* KNaO (No. 129): mBJ mBJ-calculated energy gap Eg 5.15 eV